Computed values

compound, space group, theory, superconducting critical temperature Tc from the isotropic Eliashberg equations [K]
rhodium sulfide RhS2, "Pa-3, cubic", isotropic Eliashberg theory in PBEsol, 22.2
Ac-Ir-In compound AcIrIn5, "P4/mmm, tetragonal", isotropic Eliashberg theory in PBEsol, 0.0